Computed values

Task: estimate the r²SCAN+rVV10 result for orthorhombic Sr2GeSbTe5 (space group Cmc21, no. 36).
Answer: volume 33 A^3/atom

Q: What does r2SCAN give for Zr2Mo3Ir (space group P63/mmc)?
A: The volume is 18 A^3/atom.

Task: estimate the r²SCAN+rVV10 result for hexagonal francium sodium arsenide (Fr2NaAs) (space group P63/mmc, no. 194).
Answer: volume 43 A^3/atom

Q: What does r2SCAN give for Ca6Ag2Al (space group Immm)?
A: The volume is 31 A^3/atom.

Q: What does r2SCAN give for tetragonal iron aluminum germanide (Fe2AlGe) (space group P4/mmm, no. 123)?
A: The volume is 12 A^3/atom.

Task: estimate the r²SCAN+rVV10 result for monoclinic C12H8Br2N2O2Os (space group Pc, no. 7).
Answer: volume 13 A^3/atom

Task: estimate the r2SCAN result for monoclinic barium scandium aluminum oxide (Ba2ScAlO5) (space group Cm, no. 8).
Answer: volume 16 A^3/atom

Task: estimate the r2SCAN result for Sr3AlO4F (space group I4/mcm).
Answer: volume 14 A^3/atom